Calculated properties

[HSE06//r²SCAN+rVV10] O single adatom on anatase TiO2 (101), no adsorbates (remark: the same calculation in r2SCAN+rVV10 missed its lab check on barriers): hopping diffusion barrier along the second easiest direction = 1.738 eV
[HSE06//r²SCAN+rVV10] a single Na adatom on bare Si(100), with buckled dimers (p(2×2)) (remark: the same calculation in r2SCAN+rVV10 missed its lab check on barriers; probably depends on the cell's size; may depend on the cell and k-mesh): hopping diffusion barrier along the second easiest direction = 0.268 eV
[r²SCAN+rVV10] a single Co adatom on Cu(100) with W in a quarter of its top layer (remark: not checked against measurements; the adatom is metastable, as it's lower once it enters or rearranges the surface; the adatom is partly embedded, or the surface buckles under it; probably depends on the cell's size; the added element's arrangement is assumed): hopping diffusion barrier along the second easiest direction = 0.710 eV